| Compound | Space group | System | Method | Remark | Result |
|---|---|---|---|---|---|
| rhombohedral CsBiF4 | R-3m, no. 166 | - | DFT-LDA | - | E_f -2.87 eV per atom |
| Sn4SSe3 | Pm | - | rev-vdW-DF2 | - | volume 26.7 A^3/atom |
| hexagonal TlTaSe4 | P-6m2, no. 187 | - | PET-OMat-S (machine-learned potential) | doubtful: it includes the strain energy of another functional's geometry | E_f -0.20 eV per atom |
| ZrS3 | - | two-dimensional structure | DFT-LDA | - | computed band gap 0.95 eV |
| Hf2SSe3 | - | sheet | rev-vdW-DF2 | - | electron affinity χ 5.03 eV |
| hexagonal LaIr3Si2 | P6/mmm, no. 191 | - | GGA-PBEsol | - | volume 16.6 A^3/atom |
| monoclinic Ta2I | C2/m, no. 12 | - | PW91 | - | mean density of states in a window of roughly ±0.2 eV centred on EF 0.918 states/eV per atom; Fermi velocity averaged over the Fermi surface 3.542 10⁵ m/s |
| β-CrPO4 | Cmcm, no. 63 | under biaxial strain of -3% in the (001) plane | r2SCAN meta-GGA | not the ground state | longest center-to-vertex distance in the P coordination polyhedron 1.562 Å; strain component in the direction normal to (001) 2.664 % |